Computed values

We ran r²SCAN on Zr2CN (R-3m) and found that its modulus of elasticity in shear is 180 GPa and its modulus of elasticity in tension is 436 GPa.
When Ag4CdGe2S7 (Cc) is calculated with r²SCAN, the modulus of elasticity in shear is 15 GPa and the modulus of elasticity in tension is 41 GPa.